Task: estimate the r²SCAN+rVV10 result for a surface Hf atom (bonded to 3 O and 4 F; 2.2 Å below the surface's top heavy atom; one of 3 alike) of fluorinated (-111) face of monoclinic-phase HfO2 carrying 18.3 fluorine atoms per square nanometer (remark: the surface is metastable, as it has a lower form).
Answer: length of the shortest hafnium–oxygen bond 1.96 angstrom, max. Hf-O bond distance 2.22 angstrom, length of the shortest hafnium–fluorine bond 2.00 angstrom and max. Hf-F bond distance 2.33 angstrom